Calculated properties

Within r2SCAN meta-GGA, the (10-10) face of Ag2 La1 Mg1 in P63/mmc (t_film = 8.3 Å) is found to have a surface energy σ of 1.1 J m-2.
Within r²SCAN+SOC, the (110) face of Au2 Pd1 Sb2 Sn2 in C2/m (t_film = 11.8 Å) (remark: doubtful: it includes the strain energy of another functional's geometry) is found to have a surface energy σ of 0.7 J m-2.
Within MS-B86bl, the (101) face of Co1 Nb2 in I4/mcm (t_film = 9.6 Å) (remark: doubtful: it includes the strain energy of another functional's geometry) is found to have a surface energy σ of 2.7 J m-2.
The (11-20) face of Al3 As5 B2 in R3m (t_film = 7.5 Å) was studied in rev-vdW-DF2 (remark: doubtful: it includes the strain energy of another functional's geometry), where its surface energy σ equals 0.7 J m-2.
Within vdW-DF, the (010) face of Ba6 In1 Mg2 in Fmmm (t_film = 14.9 Å) (remark: doubtful: it includes the strain energy of another functional's geometry) is found to have a surface energy σ of 0.5 J m-2.
Within HSE06 hybrid DFT, the (110) face of Pd1 Pt1 Sc2 in Fm-3m (t_film = 11.5 Å) (remark: doubtful: it includes the strain energy of another functional's geometry) is found to have a surface energy σ of 1.3 J m-2.
Within PET-OMat-S (machine-learned potential), the (110) face of Co1 Pt4 Zn1 in P4/mmm (t_film = 7.7 Å) is found to have a surface energy σ of 1.8 J m-2.
Within DFT (PBEsol), the (010) face of Al2 As1 In1 Sb2 in Imm2 (t_film = 6.5 Å) is found to have a surface energy σ of 0.7 J m-2.
Within GAM, the (100) face of Ga1 Nb1 Zr1 in P4/nmm (t_film = 3.8 Å) (remark: doubtful: it includes the strain energy of another functional's geometry) is found to have a surface energy σ of 2.3 J m-2.
The (010) surface of Cd4HgS4Se in Imm2 (6.3 Å film) was studied in DFT (PBEsol), where its surface energy σ equals 0.4 J m-2.
The (001) face of Ag3 Ca2 In2 in C2/m (t_film = 6.5 Å) was studied in PET-MAD-S 1.6 (machine-learned potential), where its surface energy σ equals 0.9 J m-2.
Within DFT (PBEsol), the (0001) face of Au1 Ni3 Sb8 in R-3 (t_film = 10.9 Å) is found to have a surface energy σ of 1.2 J m-2.
The (110) face of Rh5 Sr1 Y4 in P4/mmm (t_film = 9.6 Å) was studied in DFT (PBEsol), where its surface energy σ equals 1.3 J m-2.
Within PET-OMAD-S (machine-learned potential), the (10-10) surface of La6AuAg2 in P-3m1 (9.4 Å film) is found to have a surface energy σ of 0.8 J m-2.
The (100) surface of W3Mo in I4/mmm (6.7 Å film) was studied in r2SCAN meta-GGA, where its surface energy σ equals 3.5 J m-2.
The (11-20) face of Ag1 Au2 Co1 In1 in P3m1 (t_film = 4.3 Å) was studied in DFT (PBEsol) (remark: doubtful: the cells may differ in a second way, such as a distortion that only some of them made, so their differences needn't come from the stated change), where its surface energy σ equals 0.9 J m-2.
Within r2SCAN meta-GGA, the (001) face of Bi1 Fe1 Sc4 in C2/c (t_film = 7.7 Å) is found to have a surface energy σ of 1.4 J m-2.
The (100) face of Ca1 In2 Pd4 in P42/mnm (t_film = 3.9 Å) was studied in HSE06 hybrid DFT (remark: doubtful: it includes the strain energy of another functional's geometry), where its surface energy σ equals 1.2 J m-2.
The (110) face of Nb2 Te1 in C2/m (t_film = 10.2 Å) was studied in HSE06 hybrid DFT (remark: doubtful: it includes the strain energy of another functional's geometry), where its surface energy σ equals 1.4 J m-2.
Within MS-PBEl, the (100) face of B1 Cu1 Ir1 in Fdd2 (t_film = 8.6 Å) (remark: doubtful: it includes the strain energy of another functional's geometry) is found to have a surface energy σ of 2.1 J m-2.
The (100) face of Ba1 Ca4 Sr8 in I4/m (t_film = 22.1 Å) was studied in HSE06 hybrid DFT (remark: doubtful: it includes the strain energy of another functional's geometry), where its surface energy σ equals 0.4 J m-2.
The (010) face of Ca2 Hf1 O6 Pb1 in P21/c (t_film = 11.6 Å) was studied in DFT (PBEsol), where its surface energy σ equals 1.2 J m-2.
The (010) face of Ba2 Bi2 O2 Te3 in C2/m (t_film = 4.3 Å) was studied in r²SCAN+D3(BJ), where its surface energy σ equals 0.5 J m-2.
The (11-20) face of Al6 Cu3 Ir1 in P3m1 (t_film = 4.1 Å) was studied in PET-OMAD-S (machine-learned potential), where its surface energy σ equals 1.4 J m-2.
Within MACE-MPA-0 (machine-learned potential), the (11-20) surface of CoNi3Cu4 in R3m (6.2 Å film) is found to have a surface energy σ of 2.0 J m-2.
Within DFT (PBEsol), the (100) face of Nb4 Pt1 in C2/m (t_film = 13.2 Å) is found to have a surface energy σ of 3.3 J m-2.
Within DFT-LDA, the (010) surface of Ag2In in Pnma (8.4 Å film) (remark: doubtful: it includes the strain energy of another functional's geometry) is found to have a surface energy σ of 1.1 J m-2.
Within r2SCAN meta-GGA, the (110) face of CdPo (cadmium polonide) in F-43m (t_film = 9.5 Å) is found to have a surface energy σ of 0.2 J m-2.
The (110) face of Au1 Ca2 Pd1 in Fm-3m (t_film = 12.5 Å) was studied in DFT (PBEsol), where its surface energy σ equals 0.8 J m-2.
The (101) face of Ru2 Ta3 W1 in P4/mmm (t_film = 9.0 Å) was studied in DFT (PBEsol), where its surface energy σ equals 3.4 J m-2.
The (110) face of In1 Pt2 Sc1 in Fm-3m (t_film = 4.6 Å) was studied in PET-MAD-S 1.6 (machine-learned potential), where its surface energy σ equals 1.1 J m-2.
The (100) face of Hf2 N1 Zr1 in Cmmm (t_film = 7.2 Å) was studied in DFT (PBEsol), where its surface energy σ equals 2.0 J m-2.